DFT results

HISS gives the arsenic–arsenic complex (AsN–AsN) in wurtzite gallium nitride (space group P6₃mc) (total spin moment of 1 μB in the +1 charge state and 0 μB in the 0 charge state) a mass-weighted displacement ΔQ between charge states +1 and 0 of 2.76 amu^½ Å and a maximum displacement of any atom between the q = +1 and q = 0 geometries of 0.15 Å. hybrid DFT (HSE06) predicts that H interstitial close to the Si(111)/Si₃N₄ interface (0.3 Å on the Si side of interface 1, coordinated by 1 N at charge +1 and by 1 Si at charge -1) (remark: one site in one model; one charge is only metastable; its depth differs with its charge; this method missed its lab check; includes rebonding) has a mass-weighted displacement ΔQ between charge states +1 and -1 of 9.7 amu^½ Å. HISS gives palladium replacing gallium (PdGa) in zinc-blende gallium arsenide (total spin moment of 3 μB in the 0 charge state and 2 μB in the -1 charge state) (remark: the spin is unsure) a mass-weighted displacement ΔQ between charge states 0 and -1 of 3.01 amu^½ Å and a maximum displacement of any atom between the q = 0 and q = -1 geometries of 0.12 Å. DD-r2SCAN predicts that the vacancy–aluminum complex (VC–AlC) in cubic diamond (carbon) (total spin moment of 1 μB in the -2 charge state and 0 μB in the -3 charge state) (remark: an unsure charge correction) has a mass-weighted displacement ΔQ between charge states -2 and -3 of 0.24 amu^½ Å and a maximum displacement of any atom between the q = -2 and q = -3 geometries of 0.02 Å. hybrid DFT (HSE06) gives cobalt replacing titanium (CoTi) in tetragonal strontium titanate (space group I4/mcm) (total magnetic moment 3 μB for q = 0 and 4 μB for q = -1, metastable configuration at q = 0) (remark: depends on the cell's size; may include a distortion of the host itself) a mass-weighted displacement ΔQ between charge states 0 and -1 of 2.74 amu^½ Å and a maximum displacement of any atom between the q = 0 and q = -1 geometries of 0.22 Å. DD-r2SCAN predicts that Si on Hf's site next to W on Hf's site in monoclinic HfO2 (space group P21/c) (net spin 1 μB at charge -1 and 2 μB at charge -2, in a metastable form at charge -2) (remark: may be a broken-symmetry spin state) has a mass-weighted displacement ΔQ between charge states -1 and -2 of 1.90 amu^½ Å and a maximum displacement of any atom between the q = -1 and q = -2 geometries of 0.13 Å. hybrid DFT (HSE06) gives an O vacancy near the amorphous Al₂O₃/β-Ga₂O₃(2̄01) interface (site 3.3 Å inside β-Ga₂O₃, measured from interface 1, coordinated by 3 Ga) (remark: one site in one model; this method missed its lab check; includes rebonding) a mass-weighted displacement ΔQ between charge states +2 and 0 of 14.2 amu^½ Å. hybrid DFT (HSE06) gives N on O's site in hexagonal La2O3 (space group P-3m1) (net spin 1 μB at charge 0 and 0 μB at charge -1) a mass-weighted displacement ΔQ between charge states 0 and -1 of 2.88 amu^½ Å and a maximum displacement of any atom between the q = 0 and q = -1 geometries of 0.08 Å. hybrid DFT (HSE06) gives an N vacancy near the interface of SiO2 on GaN(1-100) (0.5 Å into the GaN from interface 1, at a site bonded to 3 Ga + 1 Si) (remark: one site in one model; the defect moves or rebonds away from this site; includes a wider rearrangement of the stack; this method missed its lab check; includes rebonding) a mass-weighted displacement ΔQ between charge states +3 and +1 of 10.2 amu^½ Å. HISS predicts that mercury replacing titanium (HgTi) in rutile (titanium dioxide) (total magnetic moment 0 μB for q = 0 and 1 μB for q = -1, metastable configuration at q = 0) (remark: one charge is never the lowest (negative U); depends on the cell's size) has a mass-weighted displacement ΔQ between charge states 0 and -1 of 1.60 amu^½ Å and a maximum displacement of any atom between the q = 0 and q = -1 geometries of 0.13 Å. hybrid DFT (HSE06) predicts that a germanium vacancy (V_Ge) near the interface of SiO₂ with (001)-oriented Si₀.₇₅Ge₀.₂₅ biaxially strained to match silicon (2.1 Å into Si₀.₇₅Ge₀.₂₅ from interface no. 1, site having 1 Ge and 3 Si atoms as bonding partners) (remark: one site in one model; the defect moves or rebonds away from this site; includes a wider rearrangement of the stack; its rebonding leaves an atom further out short of a bond; this method missed its lab check) has a mass-weighted displacement ΔQ between charge states 0 and -1 of 3.3 amu^½ Å. DD-r2SCAN gives In on Si's site next to S on Si's site in diamond cubic Si (space group Fd-3m) (net spin 0 μB at charge +1 and 1 μB at charge 0) a mass-weighted displacement ΔQ between charge states +1 and 0 of 1.18 amu^½ Å and a maximum displacement of any atom between the q = +1 and q = 0 geometries of 0.08 Å. DD-r2SCAN predicts that barium replacing zirconium (BaZr) in baddeleyite (zirconia) (total spin moment of 2 μB in the +2 charge state and 1 μB in the +1 charge state) (remark: the same atoms are lower as another defect) has a mass-weighted displacement ΔQ between charge states +2 and +1 of 2.87 amu^½ Å and a maximum displacement of any atom between the q = +2 and q = +1 geometries of 0.21 Å. DD-r2SCAN predicts that cobalt replacing tin (CoSn) in tetragonal rutile tin dioxide (total magnetic moment 3 μB for q = 0 and 4 μB for q = -1, metastable configuration at q = 0) has a mass-weighted displacement ΔQ between charge states 0 and -1 of 1.50 amu^½ Å and a maximum displacement of any atom between the q = 0 and q = -1 geometries of 0.11 Å. hybrid DFT (HSE06) predicts that carbon replacing boron (CB) in boron nitride (BN) (space group F4̄3m) (total spin moment of 1 μB in the 0 charge state and 0 μB in the -1 charge state) (remark: one charge is never the lowest (negative U)) has a mass-weighted displacement ΔQ between charge states 0 and -1 of 2.22 amu^½ Å and a maximum displacement of any atom between the q = 0 and q = -1 geometries of 0.50 Å. DD-r2SCAN gives P on Si's site in Si2N2O (space group Cmc21) (net spin 0 μB at charge -1 and 1 μB at charge -2) (remark: it has rearranged away from the named sites; one charge is never the lowest (negative U)) a mass-weighted displacement ΔQ between charge states -1 and -2 of 4.83 amu^½ Å and a maximum displacement of any atom between the q = -1 and q = -2 geometries of 0.63 Å.